First-principles data

RPBE//rev-vdW-DF2 gives the reaction Co(iPr-dad)2* → Co(CH3CH(CH3)NCHCNCH(CH3)CH3)(iPr-dad)* + H* on Co/Si-terminated CoSi(100) precovered with 3.8 I per nm² (1.56 nm² cell, iPr-dad: 1,4-diisopropyl-1,4-diazabutadiene) (remark: the search may have missed a lower arrangement of the layer; the reactant is unbound in this method, so this means little) an activation barrier relative to the adsorbed reactant of 1.25 eV.

HSE06 predicts that Li on Al's site next to interstitial H in wurtzite AlN (P63mc) (charge 0, spin 1/2, about Cs symmetry, nucleus: Li with 1 H at 1.83 Å, 4 N at 1.88 to 2.26 Å and 3 Al at 2.50 to 2.62 Å, part of the defect, 2.1 Å from the atom with the most spin) has a ⁷Li isotropic hyperfine coupling constant of 1.39 MHz, an anisotropic ⁷Li hyperfine constant b (A∥ = a + 2b) of 4.15 MHz, an e²qQ/h for ⁷Li of 0.44 MHz, an asymmetry of the EFG tensor of 0.78, an atomic spin population (Voronoi partitioning) of 0.037 electrons and an atomic p spin population ρp (PAW sphere) of 0.005 electrons.

HSE06 on r²SCAN+rVV10 geometries gives polar orthorhombic HfO2 (space group 29) with cation-site Sr at 6.25% and compensating O vacancies on 3.12% of the O sublattice ((001) thin film, in-plane biaxial strain -2%, one Hf30Sr2O62 quasirandom supercell, homogeneous ferroelectric switching along the Pbcm path in which O²⁻ penetrates the cation planes) a computed band-gap energy (at the transition state) of 4.91 eV.

PBEsol ΔSCF on r²SCAN+rVV10 geometries gives a C atom (bonded to 3 H and N; C-N 1.45 Å) of intact adsorbed Zr(NEtMe)4 on surface-hydroxylated m-ZrO2(-111) (4.5 OH_br/nm²) (adsorption density 0.75 nm⁻²) (remark: its lab check passed, but had no case like this; a bond of the surface opens) a C 1s binding energy (referenced to the vacuum level of the adsorbate-free surface, calibrated to one measured line) of 290.42 eV.

r²SCAN with a full core hole predicts that an O atom (neighbours Ga at 1.85 Å (which has 4 O), Ga at 1.88 Å (4 O), Ga at 2.00 Å (5 O)) in amorphous In-Ga-Zn-O (In:Ga:Zn = 2:3:1) (defect-free, melt-quenched sample 6, broadened by 1 eV, energy scale aligned to the experimental peak of ZnO) (remark: not checked against measurements; a learned potential made the glass) has an O K-edge absorption cross section at the 1st of 2 peaks of 1.17 Mb and an O K-edge XAS peak cross-section (peak 2 of 2) of 1.01 Mb.

r²SCAN+rVV10 predicts that the 8-formula-unit BaTiO3 perovskite supercell with 6 Ca substituted for Ba and 6 Zr for Ti (SQS (one configuration), zero-stress relaxation, space group Cc) (remark: not checked against measurements) has an effective coordination number (ECN) of calcium of 6.7, a maximum atomic displacement of Ca relative to its ideal position of 0.49 Å, an average bond length at the Zr sites of 2.090 Å, a minimum Zr bond distance d_min of 2.034 Å, an effective coordination number (ECN) of zirconium of 5.9 and a maximum atomic displacement of Zr relative to its ideal position of 0.13 Å.

HSE06 gives the W–Si complex (W_Hf–Si_Hf) in monoclinic HfO2 (net spin moment: 1 μB for charge -1, 2 μB for charge -2, metastable defect configuration for charge -2) (remark: may be a broken-symmetry spin state; such values missed their lab check) a structural relaxation energy of the q = -1 state from the atomic positions of the q = -2 state of 1.17 eV, a Huang–Rhys factor in charge state -1, starting from the geometry of charge state -2 of 22, an effective phonon energy ħΩ in charge state -1, along the -1/-2 configuration coordinate of 48 meV, a structural relaxation energy of the q = -2 state from the atomic positions of the q = -1 state of 1.00 eV, a Huang–Rhys factor in charge state -2, starting from the geometry of charge state -1 of 20 and an effective phonon energy ħΩ in charge state -2, along the -1/-2 configuration coordinate of 43 meV.

PBEsol gives polar orthorhombic HfO2 (space group 29) with cation-site Sc at 6.25% and compensating O vacancies on 1.56% of the O sublattice ((111) film under +2% biaxial strain, one quasirandom Hf30Sc2O63 supercell, lowest of the unconstrained polarization-reversal paths found, 32 f.u. reversed) (remark: not checked against measurements; the path passes a structure below both polar states) an activation barrier for ferroelectric switching of 18.8 meV per formula unit.

PBEsol on r²SCAN geometries gives Pt at the N position in Nb2N (P-31m, no. 162) (lowest-energy inequivalent site, rich limits bounded by the elemental phases or spontaneous vacancy formation, competing compounds not considered) (remark: not checked against measurements) a Pt impurity formation energy in the Nb-rich limit, referenced to bulk Pt of 3.97 eV and a Pt impurity formation energy in the N-rich limit, referenced to bulk Pt of 7.18 eV.

r²SCAN gives O diffusion along the Σ5(310)[001] symmetric tilt GB in bcc W (remark: this method missed its lab check) a total activation energy for diffusion along [001] of 0.91 eV, a total activation energy for diffusion along [1-30] of 1.48 eV, an activation energy difference relative to bulk diffusion, along the easiest direction of 0.75 eV and a Qgb − Qv + E_seg (minimum over directions, E_seg < 0 for segregation) of -1.99 eV.

r²SCAN with HSE06 band edges predicts that Pt at an interstitial site in zinc-blende GaAs (F-43m, no. 216) (remark: a lower state may be missing; unreliable, as a larger cell changes the relaxation energy greatly) has a lattice relaxation energy for electron capture by the +1 charge state of 0.15 eV.

HSE06 on r²SCAN geometries gives a Ga atom (neighbours O at 1.77, 1.78 and 1.80 Å; nearest metal Zn at 3.19 Å; 2.34 Å from the defect) at an O vacancy (charge +1; the missing O was bonded to 3 Ga and 1 Zn; nearest metals Ga at 1.7 Å, Ga at 1.9 Å, Ga at 2.3 Å, Zn at 2.4 Å and Ga at 3.1 Å) in a-GaZnO (Ga:Zn = 1:2) (remark: a learned potential made the glass; this form is never the stable one in HSE06) a s-orbital spin population in the atom's PAW sphere of -0.001 electrons, a p-electron spin moment of the atom within its PAW sphere of 0.000 electrons and a d-orbital spin population in the atom's PAW sphere of 0.003 electrons.